According to DFT-r2SCAN, an O atom (bonded to 2 In and 2 Zn; 2.95 Å from the defect) at an O vacancy (charge 0; the missing O was bonded to 2 In and 1 Ga; nearest metals Ga at 1.1 Å, In at 2.0 Å, In at 3.0 Å, Zn at 3.2 Å and In at 3.6 Å) in amorphous InGaZnO4 (cooled at 270 K/ps) (remark: not checked against measurements; a learned potential made the glass; includes a lasting rearrangement of the glass; with the core hole its sign may differ) has an O 1s XPS binding energy shift (initial-state approximation) referenced to the mean of all O sites in the defect-free film of -0.12 eV and a change in the atom's initial-state O 1s binding energy on introducing the defect of -0.12 eV.